BEEF-vdW on rev-vdW-DF2 geometries predicts that an ordered monolayer of the thiol C18H38S (R-SH → RS* + ½ H2, R = octadecyl) on clean Rh(111) (1-molecule cell, 5.36 molecules/nm²) (remark: this kind of calculation missed its lab check; such changes were mostly too negative) has a change in work function on coating of -1.81 eV.

ωB97X-D3(BJ) predicts that gaseous [(CuI)2]⁻ (doublet, rearranged, anion of: copper monoiodide dimer) has a harmonic wavenumber (mode 1 of 6 in ascending order) of 44 cm-1, a harmonic wavenumber (mode 2 of 6 in ascending order) of 64 cm-1, a harmonic wavenumber (mode 3 of 6 in ascending order) of 99 cm-1, a harmonic wavenumber (mode 4 of 6 in ascending order) of 120 cm-1, a harmonic wavenumber (mode 5 of 6 in ascending order) of 164 cm-1 and a harmonic wavenumber (mode 6 of 6 in ascending order) of 284 cm-1.

rev-vdW-DF2 gives the reaction SiF3I* → SiF3* + I* on Co/Si-terminated CoSi(100) (remark: this method missed its lab check) an activation barrier from the adsorbed reactant of 0.22 eV and an energy of the transition state relative to the gas-phase reactant of -0.52 eV.

ωB97M-V//ωB97X-D3(BJ) predicts that the CI + H⁻ channel of DEA to gaseous CHI (remark: not checked against measurements; a ground state's spin is unsure) has a thermochemical threshold energy at 0 K of 2.75 eV.

r2SCAN ΔSCF on r2SCAN+rVV10 geometries predicts that a surface Al atom (bonded to 5 O; 1.4 Å below the adsorbate-free surface's top heavy atom) beside intact adsorbed TaCl5 on hydroxylated α-Al2O3(0001), with 15.3 bridging OH per nm² (coverage 0.73 per nm²) (remark: its lab check passed, but had no case like this; its calibration, in a metal, may not carry over; a bond of the surface opens) has a core-level Al 2p3/2 binding energy (from the vacuum level of the adsorbate-free surface, calibrated to one measured line) of 77.96 eV.

r²SCAN predicts that CeO2 (space group Fm-3m) (C1 (fluorite) structure, fully relaxed tensile deformation in the [110] direction) (remark: on a k-mesh that may miss the band edges; past the first instability in r2SCAN) has a theoretical band gap (at 15% tensile strain) of 2.01 eV, a theoretical band gap (at 17.5% tensile strain) of 2.01 eV, a theoretical band gap (at 20% tensile strain) of 2.01 eV, a theoretical band gap (at 22.5% tensile strain) of 2.01 eV, a theoretical band gap (at 25% tensile strain) of 2.01 eV and a theoretical band gap (at 27.5% tensile strain) of 2.04 eV.

r2SCAN + dilute-defect thermodynamics predicts that a titanium-on-aluminum antisite (Ti_Al) in Al2Ti (space group Cmmm) (Al at 4j, with b > a) (remark: not checked against measurements) has an effective formation energy at low temperature (stoichiometric crystal) of 1.44 eV.

r²SCAN predicts that an O atom (bonded to 1 In, 1 Ga and 1 Zn; 2.85 Å from the defect) at interstitial H (charge -1; as H on metal; nearest metals Zn at 1.6 Å, In at 2.1 Å, Zn at 2.1 Å, Ga at 3.0 Å and In at 3.2 Å) in amorphous InGaZnO4 with a low mass density of 4.75 g cm⁻³ (remark: such values missed their lab check; a learned potential made the glass; usually not the lowest form at this charge) has a quadrupole coupling C_Q of ¹⁷O of 5.19 MHz and a field-gradient asymmetry η of 0.11.